SiC [R3m, no. 160], (112̄0) surface, film 4.6 angstroms in thickness
functional: LDA
remark: doubtful: it includes the strain energy of another functional's geometry
surface energy: 2.9 J m-2
measured: SiC (phase not stated): mean surface energy = 2.8 J/m² (ceramic)

MgZnO2 [P3m1], (11-20) surface, 9.8 Å film
functional: r²SCAN
surface energy: 1.3 J m-2

Al5GaN6 [P31m], (10-10) surface, 14.1 Å film
functional: PBEsol+D3
remark: doubtful: it includes the strain energy of another functional's geometry
surface energy: 2.7 J m-2

TaPbSe₂ [P6̄m2, no. 187], (112̄0) surface, film 3.5 angstroms in thickness
functional: SevenNet-0 (machine-learned potential)
surface energy: 0.7 J m-2

CsTlClI [P4mm], (110) surface, 7.0 Å film
functional: PET-MAD-S 1.6 (machine-learned potential)
surface energy: 0.1 J m-2

rocksalt TiC, (001) surface, film 13.0 angstroms in thickness
functional: LDA (VWN)
remark: doubtful: it includes the strain energy of another functional's geometry
surface energy: 2.1 J m-2
measured: TiC (Fm-3m): mean surface energy = 1.19 J/m² (face)

Li₂Ag₅ [C2/m, no. 12], (100) surface, film 14.6 angstroms in thickness
functional: GGA-PBEsol
surface energy: 1.1 J m-2

MgGeO2 [Pnma], (001) surface, 10.1 Å film
functional: SCAN
remark: doubtful: it includes the strain energy of another functional's geometry
surface energy: 0.5 J m-2